First-principles data

formula	space group	theory	remark	formation energy [eV/atom]
orthorhombic HfZr5Al2N2	Amm2	DFT-r2SCAN	-	-1.1
Ir3Rh3Pt2Al8	Fmm2	PET-OMat-S (machine-learned potential)	-	-1.0
tetragonal CrPO5	P4/n	DFT (LDA)	doubtful: it includes the strain energy of another functional's geometry	-2.3
Al8As3PSb4	R-3m	SCAN+rVV10	doubtful: it includes the strain energy of another functional's geometry	-0.1
Mg3TiNi4	P4/mmm	AM05	doubtful: it includes the strain energy of another functional's geometry	-0.2
TiVNi2SiGe3	C2/m	DFT-PBEsol	-	-0.3
Ti2NiAs	P21/m	r2SCAN+rVV10	-	-0.8
monoclinic ScSeS	C2/m	DFT-r2SCAN	-	-1.7
BaSrAgB2S6	Cm	TM	-	-1.1
tetragonal BaZrIr	P4/nmm	r2SCAN+SOC	-	-0.6
tetragonal Hf2NbGe2	P4/mbm	optB88-vdW	doubtful: it includes the strain energy of another functional's geometry	-0.6
orthorhombic TiTa5NiPt	Pmm2	DFT-r2SCAN	-	-0.3